iron aluminum silicide (Fe8Al2Si) (C2/m) by Meep, on r²SCAN → image contrast of the mask's dense lines 97.8 %, mask ΔBF between two pitches 5.7 nm
Mn-Rh compound Mn2Rh (Cmcm) by Meep, on r²SCAN → image contrast of the mask's dense lines 93.2 %, mask ΔBF between two pitches 13.9 nm